Compound & Space group & Case & Functional & Remark & Result & expt. \\
\hline
orthorhombic nickel diantimonide & Pnnm, #58 & - & LDA & - & theoretical band gap E_g 0.00 eV & - \\
orthorhombic ordered Sn₀.₁Ge₀.₉ & Imm2, #44 & - & MACE-MPA-0 (machine-learned potential) & - & lowest optical phonon frequency at Γ (imaginary shown as negative) 58.60 cm^-1 & - \\
tetragonal SrBaTi₂O₆ & P4/mmm, #123 & - & PBE & - & conduction-band effective mass 0.55 m₀ & - \\
rhombohedral H₂HfTeO₆ & R-3, #148 & - & PBE & - & volume 9.3 Å^3/atom & - \\
orthorhombic HfZrGe₂O₈ & Pmmm, #47 & - & r2SCAN & - & theoretical direct gap E_g,dir 1.830 eV & - \\
rhombohedral ordered AlAs₀.₇₅Sb₀.₂₅ & R3m, #160 & pressure: 8 GPa & PBEsol & - & conduction-band effective mass 0.30 m₀ & - \\
monoclinic lead selenite & P2₁/m, #11 & - & PBE & - & theoretical direct gap E_g,dir 2.789 eV & band gap 3.17 eV \\
triclinic BaCdAs₂O₇ & P-1, #2 & +3% isotropic strain within the (001) plane & PBEsol & - & strain-induced change in total energy 8.966 meV per atom; mean in-plane normal stress in the tension-positive convention 3.184 GPa & - \\
IrWO5 & Amm2 & - & r2SCAN & - & electronic DOS in a window of about ±0.2 eV centered on the Fermi energy 0.236 states/eV per atom; largest single-site spin moment (m_max) 0.000 μB & - \\
cubic ordered Hf₀.₂₅Zr₀.₇₅N & Pm-3m, #221 & - & PBE & - & volume 12.0 Å^3/atom & - \\
rhombohedral LuAl₃O₆ & R3, #146 & - & mBJ & - & theoretical direct gap E_g,dir 7.154 eV & - \\
HfGe4SiN8 & C2/m & -2.25% uniaxial strain along [001] & GLLB-SC & - & conduction-band effective mass 0.23 m₀ & - \\
hexagonal B₆N₅P & P-6m2, #187 & - & GFN1-xTB (tight binding) & doubtful: the gap is so narrow that the bands may be crossed or inverted & theoretical band gap E_g 0.04 eV & - \\
monoclinic SnSSe & Cm, #8 & - & PBE+D3(BJ) & doubtful & conduction-band effective mass 0.34 m₀ & - \\
Ca4Mg7Zn & Amm2 & +2% biaxial strain in the (001) plane, other dimensions held & PBE+D3(BJ) & - & electronic DOS in a window of about ±0.4 eV centered on the Fermi energy 0.674 states/eV per atom & - \\
hexagonal La₂SSe₂ & P-6m2, #187 & biaxially strained by +2.4% in the (10-10) plane, cell otherwise fixed & PET-MAD-S 1.6+D3(BJ) (machine-learned potential) & - & strain-induced change in total energy 12.04 meV per atom; mean in-plane normal stress in the tension-positive convention 2.276 GPa & - \\